Computed values

* Ag2SiSeTe2(010) surface (space group Cmc21), film thickness 3.7 Å: hybrid DFT (HSE06) ⟨dNN⟩ 2.428 angstrom, film thickness measured between the outermost atomic centers 2.367 angstrom, minimum distance between any two atoms 2.183 angstrom
* Mo2VTiO10 (space group P4): DFT (r2SCAN) maximum site-projected spin moment 0.942 Bohr magnetons
* Ag2RhF8(001) surface (space group C2/m), film thickness 8.7 Å: DFT (r2SCAN) (remark: doubtful) WF 7.65 eV
* SrCaTe4 (space group P4/nbm), neutral Ca vacancy, 24-atom cell: DFT-PBEsol computed HOMO-LUMO energy gap ΔEHL 0.000 eV
* ReWTaS6, point defect Cl_S (next to 1 Re and 2 W) in a sheet, 1-in-30 replacement: DFT-PBEsol energy of substitution 1.32 eV
* InBaLiCl6 (space group P312), neutral point defect Cl_i, relative to the pure elements, supercell of 27 atoms: DFT-PBEsol E_form 0.66 eV
* strontium stannate (SrSnO3) (space group Imma), point defect Hf_Sr, 1-in-8 replacement: hybrid DFT (HSE06) (remark: doubtful: it includes the strain energy of another functional's geometry) energy of substitution 2.53 eV
* Fe2YGeP (space group I4mm), neutral point defect Ge_P, relative to the pure elements, supercell of 25 atoms: DFT-PBEsol E_form 1.69 eV
* Sn2VTi2S10 (space group C2/m), ultrathin sheet, 1 layer thick: rVV10 enthalpy of formation -0.84 eV/atom
* Cd5SSeTe3 (space group Cm), (010) surface, 8.9 Å film: hybrid DFT (HSE06) electron affinity 3.76 eV
* Bi2Sr3Ba3SbCl3 (space group Cm): PET-MAD-S 1.6 (machine-learned potential) atomic volume 38.5 Å3/atom
* Ni5PdCo2(11-20) surface (space group R3m), film thickness 6.3 Å: DFT-PBEsol specific surface energy 2.44 J m-2
* NbZr3HfN5 (space group R3m), neutral point defect O_i, 30-atom supercell: SG4 mean density of states in a window of roughly ±0.4 eV centred on EF 0.306 states/eV per atom
* TaW2 (space group C2/m): PET-OMat-S (machine-learned potential) enthalpy of formation -0.09 eV/atom
* Pt3Mn2Ti(010) surface (space group Cmmm), film thickness 11.8 Å: DFT (r2SCAN) (remark: not the ground state; doubtful) specific surface energy 2.02 J m-2
* SnNbS2Se2 (space group P-3m1), point defect Bi_Sn, 1-in-4 replacement: r2SCAN+D3(BJ) energy of substitution 1.48 eV
* Zn3Ti(0001) surface (space group P63/mmc), film thickness 6.4 Å: MS0 mean density of states in a window of roughly ±0.2 eV centred on EF 0.734 states/eV per atom
* Cd3SSe2 (space group Cc): hybrid DFT (HSE06) unit-cell edge length a 7.417 angstrom, lattice parameter b 12.85 angstrom, cell length c 7.413 angstrom, ρ 5.255 g/cm^3, ⟨dNN⟩ 2.588 angstrom, conventional unit cell angle β 109.4 °
* CoCrHf (space group Amm2), neutral point defect Vac_Cr (next to 2 Co, 4 Cr and 6 Hf), relative to the pure elements, supercell of 36 atoms: DFT-PBEsol E_form 2.77 eV
* CuY3Mg3Ge2 (space group P-62m): DFT-PBEsol elastic stiffness coefficient c44 73.82 GPa, Poisson's ratio (Voigt–Reuss–Hill average) 0.209, longitudinal sound velocity vl (polycrystalline) 5.430 km s⁻¹, transverse sound velocity vt of the polycrystalline aggregate 3.295 km s⁻¹, elastic-constant Debye temperature TD 393.4 K
* Co2FeAl (space group Fm-3m), Sn substituting for Fe, 1 in 8: HSEsol mean density of states in a window of roughly ±0.4 eV centred on EF 0.384 states/eV per atom, spin polarization near the Fermi level -25.68 %, cell spin magnetic moment 37.5 Bohr magnetons, maximum site-projected spin moment 3.188 Bohr magnetons
* Au3Ag4In2 (space group C2/m), (001) surface, 8.2 Å film: DFT (LDA) WF 4.70 eV
* Hf4C3N (space group P4/mmm): PET-MAD-S 1.6 (machine-learned potential) incompressibility 222 GPa
* silver ferrite (AgFeO2), (001)-oriented film, thickness ≈ 10 Å, indices referred to the ordered cell: DFT (r2SCAN) net spin moment 1.15 μB per atom
* SnCa4P(101) surface (space group P4/mmm), film thickness 16.4 Å: hybrid DFT (HSE06) computed band-gap energy 0.00 eV
* CuPdAsO (space group P4/nmm), neutral point defect Vac_Pd, 32-atom supercell: revTPSS mean density of states in a window of roughly ±0.4 eV centred on EF 0.422 states/eV per atom
* PdZrSi(10-10) surface (space group P-62m), film thickness 22.8 Å: DFT (r2SCAN) WF 3.20 eV
* Mg2STe (space group I-42d), neutral point defect Vac_Mg, relative to the pure elements, supercell of 32 atoms: SG4 E_form 3.78 eV
* Ir3Ge (space group I4/mcm): PET-OMat-S (machine-learned potential) atomic volume 14.6 Å3/atom
* Hf2Pt2S3Se5 (space group Cm), sheet, 2 layers: rVV10 (remark: doubtful) electron affinity 5.14 eV
* Sn2TaS3Se3 (space group P3m1), point defect Te_Se (site 1 of 3), 1-in-12 replacement: r2SCAN+rVV10+SOC (remark: doubtful: it includes the strain energy of another functional's geometry) energy of substitution 0.87 eV
* Zn3Au4Sc (space group P4/mmm), neutral point defect Vac_Sc, relative to the pure elements, supercell of 32 atoms: DFT (r2SCAN) E_form 2.58 eV